Task: estimate the r2SCAN meta-GGA result for the recoil ejection of H2O from the surface of bare amorphous InGaZnO4 plus 6.0 HCl/nm² (whole H2O group kicked along the outward surface normal, 1 O–Ga bond to the surface, group's O atom 1.87 Å below the topmost atom, 1.16 nm² cell, 0 K) (remark: a learned potential made the glass).
Answer: length of its O-Ga bond to the surface (before the kick) 1.92 Å, mean O-H bond length within the group (before the kick) 1.02 Å, total Bader charge of the group (before the kick) 0.03 e, Bader charge of the kicked O (before the kick) -1.34 e and mean Bader charge of the Ga bonded to it (before the kick) 1.90 e